Simulation summary

HSE06 predicts that Li substituting for Hg (site 3 of 3) in Cd2Hg3Zn2Te7 in P1 (1 in 6) (remark: doubtful: it includes the strain energy of another functional's geometry) has a substitution energy of -0.45 eV.

HSE06 gives B substituting for Si in V2Si2O7 in C2/m (1 in 6) (remark: doubtful: the cell isn't fully relaxed) a substitution energy of 2.68 eV.

HSE06 gives In_Hg (site 1 of 2) in Hg2ZnTe3 in P3m1 (site fraction 1/8) (remark: doubtful: it includes the strain energy of another functional's geometry) a substitution energy of 0.36 eV.

r2SCAN predicts that Sb_Al in B2 IrAl in Pm-3m (site fraction 1/16) has a substitution energy of 4.90 eV.

HSE06 gives Pd_Ir in UIrSi3 in I4mm (site fraction 1/5) (remark: doubtful: it includes the strain energy of another functional's geometry) a substitution energy of 1.06 eV.

MACE-MPA-0 (machine-learned potential) gives Li substituting for Si (site 1 of 2) in coesite (SiO2) in C2/c (1 in 8) a substitution energy of 9.56 eV.

PET-MAD-S 1.6 (machine-learned potential) predicts that B_Se in a sheet of Pd2Te2SeS (site fraction 1/4) (remark: doubtful: it includes the strain energy of another functional's geometry) has a substitution energy of 2.37 eV.

r2SCAN predicts that Cd_Ag in Ag4Zn in C2/m (site fraction 1/24) has a substitution energy of -0.08 eV.